amorphous In-Zn oxide (In:Zn = 1:3), O atom (neighbours Zn at 1.91 Å (which has 4 O), Zn at 1.98 Å (4 O), Zn at 1.99 Å (5 O), Zn at 2.05 Å (5 O); 3.42 Å from the defect) at an O vacancy (charge +1; the missing O was bonded to 1 In and 3 Zn; nearest metals Zn at 1.9 Å, Zn at 1.9 Å, Zn at 2.5 Å, In at 2.6 Å and In at 3.3 Å) by r²SCAN (remark: a learned potential made the glass; it may ionize in a larger cell; this form is never the stable one in HSE06) -> net s spin on the atom (in its PAW sphere) 0.004 electrons, net p spin on the atom (in its PAW sphere) 0.030 electrons
a-InGaZnO (In:Ga:Zn = 1:2:1), Zn atom (neighbours O at 1.92, 1.96, 1.97 and 2.10 Å; nearest metal Ga at 2.89 Å; 4.57 Å from the defect) at an O vacancy (charge +1; the missing O was bonded to 1 In and 2 Ga; nearest metals Ga at 1.7 Å, In at 2.7 Å, Ga at 2.9 Å, Ga at 3.0 Å and Zn at 3.1 Å) by r²SCAN (remark: a learned potential made the glass; this form is never the stable one in HSE06) -> net s spin on the atom (in its PAW sphere) 0.002 electrons, net p spin on the atom (in its PAW sphere) 0.002 electrons, net d spin on the atom (in its PAW sphere) 0.002 electrons
melt-quenched amorphous InGaZnO4 (quench rate 270 K/ps), O atom (neighbours Zn at 1.88 Å (which has 3 O), In at 2.04 Å (3 O), In at 2.08 Å (5 O); 2.81 Å from the defect) at an O vacancy holding one H (charge 0; as H on metal; the missing O was bonded to 1 In, 1 Ga and 2 Zn; nearest metals Ga at 1.9 Å, Zn at 2.4 Å, Zn at 2.5 Å, In at 2.9 Å and Ga at 3.4 Å) by r²SCAN (remark: a learned potential made the glass; this form is never the stable one in HSE06) -> net s spin on the atom (in its PAW sphere) 0.004 electrons, net p spin on the atom (in its PAW sphere) 0.049 electrons
amorphous In-Zn oxide (In:Zn = 2:1), In atom (neighbours O at 2.12, 2.15, 2.16, 2.18 and 2.25 Å; H at 2.12 Å; nearest metal In at 3.19 Å; 2.12 Å from the defect) at interstitial H (charge 0; as H on metal; nearest metals Zn at 1.7 Å, In at 2.1 Å, Zn at 3.0 Å, Zn at 3.3 Å and In at 3.4 Å) by HSE06 on r²SCAN geometries (remark: a learned potential made the glass; the structure isn't a minimum in HSE06; this form is never the stable one in HSE06) -> net s spin on the atom (in its PAW sphere) -0.010 electrons, net p spin on the atom (in its PAW sphere) 0.003 electrons, net d spin on the atom (in its PAW sphere) 0.015 electrons
amorphous GaZnO_x (Ga/Zn = 5/1), Ga atom (neighbours O at 1.85, 1.85, 1.86 and 1.87 Å; nearest metal Ga at 2.75 Å; 4.58 Å from the defect) at an O vacancy (charge +1; the missing O was bonded to 3 Ga; nearest metals Ga at 1.7 Å, Ga at 1.7 Å, Ga at 1.9 Å, Ga at 3.2 Å and Zn at 3.3 Å) by HSE06 on r²SCAN geometries (remark: a learned potential made the glass; this form is never the stable one in HSE06) -> net s spin on the atom (in its PAW sphere) 0.004 electrons, net p spin on the atom (in its PAW sphere) 0.003 electrons, net d spin on the atom (in its PAW sphere) 0.000 electrons
a-InGaZnO (In:Ga:Zn = 1:3:2), O atom (neighbours Ga at 1.85 Å (which has 4 O), Ga at 1.96 Å (5 O), In at 2.17 Å (4 O); 3.23 Å from the defect) at an O vacancy (charge +1; the missing O was bonded to 2 In and 2 Zn; nearest metals In at 2.0 Å, Zn at 2.1 Å, Zn at 2.3 Å, In at 2.8 Å and Zn at 3.2 Å) by LAK on r²SCAN geometries (remark: a learned potential made the glass; this form is never the stable one in HSE06) -> net s spin on the atom (in its PAW sphere) 0.007 electrons, net p spin on the atom (in its PAW sphere) 0.086 electrons
amorphous GaZnO_x (Ga/Zn = 1/1), O atom (neighbours Ga at 1.83 Å (which has 3 O), Ga at 1.87 Å (4 O), Zn at 2.04 Å (4 O); 1.96 Å from the defect) at an O vacancy holding one H (charge 0; as H on metal; the missing O was bonded to 2 Ga and 1 Zn; nearest metals Zn at 1.9 Å, Ga at 1.9 Å, Ga at 2.3 Å, Zn at 3.3 Å and Ga at 3.3 Å) by LAK on r²SCAN geometries (remark: a learned potential made the glass; this form is never the stable one in HSE06) -> net s spin on the atom (in its PAW sphere) 0.006 electrons, net p spin on the atom (in its PAW sphere) 0.080 electrons
a-InGaZnO (In:Ga:Zn = 1:1:2), Zn atom (neighbours O at 1.87, 1.88 and 1.91 Å; nearest metal Zn at 2.89 Å; 2.07 Å from the defect) at an O vacancy (charge +1; the missing O was bonded to 1 Ga and 2 Zn; nearest metals Ga at 1.9 Å, Zn at 2.1 Å, Zn at 2.5 Å, Zn at 3.2 Å and Ga at 3.3 Å) by HSE06 on r²SCAN geometries (remark: a learned potential made the glass; this form is never the stable one in HSE06) -> net s spin on the atom (in its PAW sphere) 0.006 electrons, net p spin on the atom (in its PAW sphere) 0.015 electrons, net d spin on the atom (in its PAW sphere) 0.008 electrons
a-InGaZnO (In:Ga:Zn = 2:1:2), Zn atom (neighbours O at 1.83, 1.85 and 1.97 Å; nearest metal Zn at 2.66 Å; 2.31 Å from the defect) at an O vacancy (charge +1; the missing O was bonded to 1 In and 3 Zn; nearest metals In at 2.2 Å, Zn at 2.2 Å, Zn at 2.3 Å, Zn at 2.5 Å and Zn at 3.7 Å) by r²SCAN (remark: a learned potential made the glass; it may ionize in a larger cell; this form is never the stable one in HSE06) -> net s spin on the atom (in its PAW sphere) 0.001 electrons, net p spin on the atom (in its PAW sphere) 0.002 electrons, net d spin on the atom (in its PAW sphere) 0.006 electrons
Ga2O3 in the amorphous state, Ga atom (neighbours O at 1.81, 1.85, 1.89 and 1.90 Å; nearest metal Ga at 2.91 Å; 4.27 Å from the defect) at an O vacancy (charge +1; the missing O was bonded to 3 Ga; nearest metals Ga at 1.8 Å, Ga at 1.9 Å, Ga at 2.6 Å, Ga at 3.1 Å and Ga at 3.5 Å) by LAK on r²SCAN geometries (remark: a learned potential made the glass; this form is never the stable one in HSE06) -> net s spin on the atom (in its PAW sphere) 0.006 electrons, net p spin on the atom (in its PAW sphere) 0.007 electrons, net d spin on the atom (in its PAW sphere) 0.001 electrons
a-InGaZnO (In:Ga:Zn = 1:1:4), O atom (neighbours Ga at 1.84 Å (which has 4 O), Zn at 1.91 Å (4 O), Zn at 1.98 Å (4 O); 2.44 Å from the defect) at interstitial H (charge 0; as H on metal; nearest metals Zn at 1.7 Å, Zn at 1.8 Å, Ga at 3.1 Å, Ga at 3.2 Å and Zn at 3.7 Å) by HSE06 on r²SCAN geometries (remark: a learned potential made the glass; the structure isn't a minimum in HSE06; this form is never the stable one in HSE06) -> net s spin on the atom (in its PAW sphere) 0.005 electrons, net p spin on the atom (in its PAW sphere) 0.095 electrons
a-InGaZnO (In:Ga:Zn = 3:1:2), In atom (neighbours O at 2.05, 2.08, 2.08, 2.25 and 2.41 Å; nearest metal Zn at 2.85 Å; 5.02 Å from the defect) at an O vacancy holding one H (charge 0; as H on metal; the missing O was bonded to 2 In, 1 Ga and 1 Zn; nearest metals Zn at 1.9 Å, Ga at 2.0 Å, In at 2.1 Å, In at 2.2 Å and Ga at 3.7 Å) by r²SCAN (remark: a learned potential made the glass; it may ionize in a larger cell; this form is never the stable one in HSE06) -> net s spin on the atom (in its PAW sphere) 0.004 electrons, net p spin on the atom (in its PAW sphere) 0.000 electrons, net d spin on the atom (in its PAW sphere) 0.000 electrons
a-InGaZnO (In:Ga:Zn = 4:1:1), In atom (neighbours O at 2.04, 2.06, 2.20, 2.25, 2.43 and 2.45 Å; nearest metal Zn at 2.94 Å; 5.48 Å from the defect) at an O vacancy holding one H (charge 0; as H on metal; the missing O was bonded to 3 In and 1 Ga; nearest metals In at 1.8 Å, In at 1.9 Å, In at 2.5 Å, In at 3.3 Å and In at 3.4 Å) by LAK on r²SCAN geometries (remark: a learned potential made the glass; it may ionize in a larger cell; this form is never the stable one in HSE06) -> net s spin on the atom (in its PAW sphere) 0.002 electrons, net p spin on the atom (in its PAW sphere) 0.001 electrons, net d spin on the atom (in its PAW sphere) 0.001 electrons
a-InGaZnO (In:Ga:Zn = 1:3:6), In atom (neighbours O at 2.04, 2.09, 2.11, 2.28 and 2.45 Å; nearest metal Ga at 2.90 Å; 3.59 Å from the defect) at an O vacancy (charge +1; the missing O was bonded to 1 In, 1 Ga and 1 Zn; nearest metals Ga at 2.1 Å, In at 2.1 Å, Zn at 2.5 Å, Zn at 3.2 Å and Ga at 3.4 Å) by LAK on r²SCAN geometries (remark: a learned potential made the glass; this form is never the stable one in HSE06) -> net s spin on the atom (in its PAW sphere) 0.002 electrons, net p spin on the atom (in its PAW sphere) 0.000 electrons, net d spin on the atom (in its PAW sphere) 0.000 electrons
a-InGaZnO (In:Ga:Zn = 3:1:1), In atom (neighbours O at 2.01, 2.04, 2.12, 2.23 and 2.31 Å; nearest metal In at 3.27 Å; 2.28 Å from the defect) at an O vacancy (charge +1; the missing O was bonded to 3 In; nearest metals In at 2.0 Å, In at 2.1 Å, In at 2.3 Å, In at 3.3 Å and Ga at 3.6 Å) by HSE06 on r²SCAN geometries (remark: a learned potential made the glass; it may ionize in a larger cell; this form is never the stable one in HSE06) -> net s spin on the atom (in its PAW sphere) 0.006 electrons, net p spin on the atom (in its PAW sphere) 0.003 electrons, net d spin on the atom (in its PAW sphere) 0.003 electrons
amorphous In-Ga-Zn oxide (In:Ga:Zn = 10:1:1), O atom (neighbours Ga at 1.91 Å (which has 4 O), In at 2.12 Å (5 O), In at 2.19 Å (5 O); H at 2.20 Å; 2.2 Å from the defect) at interstitial H (charge 0; as H on metal; nearest metals Zn at 1.7 Å, In at 2.2 Å, In at 2.8 Å, In at 3.0 Å and Ga at 3.2 Å) by r²SCAN (remark: a learned potential made the glass; the structure isn't a minimum in HSE06; this form is never the stable one in HSE06) -> net s spin on the atom (in its PAW sphere) 0.007 electrons, net p spin on the atom (in its PAW sphere) 0.130 electrons
amorphous InZnO_x (In/Zn = 1/2), Zn atom (neighbours O at 1.90, 1.91, 1.99 and 2.06 Å; nearest metal Zn at 2.87 Å; 4.37 Å from the defect) at an O vacancy (charge +1; the missing O was bonded to 1 In and 2 Zn; nearest metals Zn at 1.9 Å, In at 2.0 Å, Zn at 2.9 Å, Zn at 3.3 Å and Zn at 3.4 Å) by r²SCAN (remark: a learned potential made the glass; it may ionize in a larger cell; this form is never the stable one in HSE06) -> net s spin on the atom (in its PAW sphere) 0.003 electrons, net p spin on the atom (in its PAW sphere) 0.003 electrons, net d spin on the atom (in its PAW sphere) 0.003 electrons
amorphous In-Ga-Zn oxide (In:Ga:Zn = 5:1:6), Zn atom (neighbours O at 1.92, 1.94 and 1.99 Å; H at 1.79 Å; nearest metal Ga at 3.06 Å; 1.79 Å from the defect) at interstitial H (charge 0; as H on metal; nearest metals Zn at 1.7 Å, Zn at 1.8 Å, Ga at 2.9 Å, In at 3.0 Å and Zn at 3.1 Å) by HSE06 on r²SCAN geometries (remark: a learned potential made the glass; the structure isn't a minimum in HSE06; this form is never the stable one in HSE06) -> net s spin on the atom (in its PAW sphere) -0.014 electrons, net p spin on the atom (in its PAW sphere) 0.012 electrons, net d spin on the atom (in its PAW sphere) 0.056 electrons
amorphous InGaO_x (In/Ga = 1/1), In atom (neighbours O at 1.99, 2.05, 2.07 and 2.13 Å; nearest metal In at 3.17 Å; 3.59 Å from the defect) at an O vacancy holding one H (charge 0; as H on metal; the missing O was bonded to 3 In; nearest metals In at 1.9 Å, In at 2.1 Å, Ga at 3.2 Å, In at 3.3 Å and In at 3.5 Å) by LAK on r²SCAN geometries (remark: a learned potential made the glass; it may ionize in a larger cell; this form is never the stable one in HSE06) -> net s spin on the atom (in its PAW sphere) 0.002 electrons, net p spin on the atom (in its PAW sphere) 0.001 electrons, net d spin on the atom (in its PAW sphere) 0.000 electrons
amorphous InGaO_x (In/Ga = 1/5), Ga atom (neighbours O at 1.81, 1.84, 2.01 and 2.04 Å; nearest metal Ga at 2.82 Å; 3.49 Å from the defect) at an O vacancy (charge +1; the missing O was bonded to 3 Ga; nearest metals Ga at 1.5 Å, Ga at 1.9 Å, Ga at 2.1 Å, Ga at 3.2 Å and Ga at 3.5 Å) by HSE06 on r²SCAN geometries (remark: a learned potential made the glass; this form is never the stable one in HSE06) -> net s spin on the atom (in its PAW sphere) 0.005 electrons, net p spin on the atom (in its PAW sphere) 0.007 electrons, net d spin on the atom (in its PAW sphere) 0.002 electrons
a-InGaZnO (In:Ga:Zn = 1:4:1), Ga atom (neighbours O at 1.81, 1.83, 1.83 and 1.86 Å; nearest metal Zn at 3.07 Å; 4.37 Å from the defect) at an O vacancy (charge +1; the missing O was bonded to 2 Ga and 1 Zn; nearest metals Zn at 1.8 Å, Ga at 1.8 Å, Ga at 2.3 Å, Zn at 3.5 Å and In at 3.6 Å) by HSE06 on r²SCAN geometries (remark: a learned potential made the glass; this form is never the stable one in HSE06) -> net s spin on the atom (in its PAW sphere) 0.003 electrons, net p spin on the atom (in its PAW sphere) 0.003 electrons, net d spin on the atom (in its PAW sphere) 0.001 electrons
a-InGaZnO (In:Ga:Zn = 2:1:1), In atom (neighbours O at 2.02, 2.11, 2.17, 2.17 and 2.39 Å; nearest metal In at 3.14 Å; 4.36 Å from the defect) at an O vacancy holding one H (charge 0; as H on metal; the missing O was bonded to 3 In and 1 Zn; nearest metals Ga at 1.7 Å, In at 1.8 Å, In at 2.3 Å, Zn at 2.9 Å and In at 3.6 Å) by HSE06 on r²SCAN geometries (remark: a learned potential made the glass; this form is never the stable one in HSE06) -> net s spin on the atom (in its PAW sphere) 0.004 electrons, net p spin on the atom (in its PAW sphere) 0.001 electrons, net d spin on the atom (in its PAW sphere) 0.000 electrons